Ni7Co (space group P-6m2), (10-10) facet, outermost layer 2 Ni, subsurface 2 Ni and 2 Ni and, on the other side, outermost layer CoNi, subsurface 2 Ni | r2SCAN | mean specific surface energy: 2.19 J/m2 | tensile surface stress averaged over both faces and all in-plane directions: 1.7 N/m
NaGaO2 (space group Pna21), interstitial H | HSE06 | (-/+) transition level above the valence band: 4.28 eV | (-/+) transition level below the conduction band: 0.38 eV
LaB2C2 (space group P4/mbm), (001) facet, outermost layer a half-occupied layer of La, subsurface B2C2 | r2SCAN | mean of the two principal surface stresses (tension positive): 1.6 N/m
4H-silicon carbide, Ti interstitial, at the defect's most favorable μ limit | r²SCAN with HSE06 band edges | defect formation energy ΔHD,q (q = -2, EF = EV): 15.93 eV
α-germanium telluride, Al on the Ge site | r²SCAN+rVV10 with HSE06 band edges | number of unpaired electrons (q = +1): 0.00 | number of unpaired electrons (q = 0): 1 | number of unpaired electrons (q = -1): 0.00
ScCuBaTe2Se (space group Cmcm), La on the Ba site | r²SCAN+rVV10 with HSE06 band edges (remark: further charges may be stable) | (0/+) donor level above the valence band: 1.00 eV | donor ionization energy (0/+): 0.02 eV
Ge2ON2 (space group Cmc21), Al on the Ge site | r²SCAN with HSE06 band edges (remark: further charges may be stable) | number of unpaired electrons (q = 0): 1 | number of unpaired electrons (q = -1): 0.00
Na2AuSb (space group Cmcm), Sn on Sb's site | HSE06 | acceptor ionization energy (-/0): 0.40 eV | (-/0) acceptor level below the conduction band: 0.26 eV
Sc3AuO6 (space group P-1), (110) facet, outermost layer O, subsurface O and O, from the bulk band edges | r2SCAN | ionization energy: 6.65 eV
HgLiCsTe2 (space group I-4m2), antisite Hg on the Cs sublattice, at the defect's most favorable μ limit | r²SCAN+rVV10 with HSE06 band edges (remark: further charges may be stable) | defect formation energy ΔHD,q (q = +1, EF = EV): 0.67 eV | defect formation energy ΔHD,q (q = -1, EF = EV): 1.34 eV
ZnPtSc (space group Cmcm), dilute Ru impurity | r2SCAN (remark: it replaces Pt; with a chemical potential of -2.18 eV for the replaced atom) | solution enthalpy referenced to the pure solute element: -0.35 eV
Ba2BO3Br (space group P-3m1), N on the O site | r²SCAN with HSE06 band edges | number of unpaired electrons (q = +1): 2 | number of unpaired electrons (q = 0): 1 | number of unpaired electrons (q = -1): 0.00
CdZnTe2 (space group R3m), Te on Cd's site | r²SCAN+rVV10 with HSE06 band edges | zero-phonon transition energy for hole capture by the q = -1 defect: 1.11 eV | reorganization energy for hole capture by the q = -1 defect: 0.66 eV | emission peak energy for radiative hole capture in charge state -1: 0.45 eV | emission bandwidth at 300 K for hole capture by a center of charge -1: 0.44 eV
benzenesulfonamide (space group Pc), F on the O site, 2a position, fractional coordinates 0.65, 0.28, 0.61, equilibrated with the crystal's decomposition phases | r²SCAN+rVV10 with HSE06 band edges | defect formation energy ΔHD,q (q = +1, EF = EV): 0.30 eV | defect formation energy ΔHD,q (q = 0, EF = EV): 2.66 eV | defect formation energy ΔHD,q (q = -1, EF = EV): 4.35 eV
YPt2Ge2 (space group P4/nmm), (001) surface, ending in Pt over 2 Ge | r2SCAN | work function φ: 4.91 eV
CaSr2P2 (space group Ibam), antisite Sr on the Ca sublattice, at the defect's most favorable μ limit | r²SCAN+rVV10 with HSE06 band edges | defect formation energy ΔHD,q (q = +2, EF = EV): 0.80 eV | defect formation energy ΔHD,q (q = 0, EF = EV): 0.28 eV | defect formation energy ΔHD,q (q = -1, EF = EV): 2.34 eV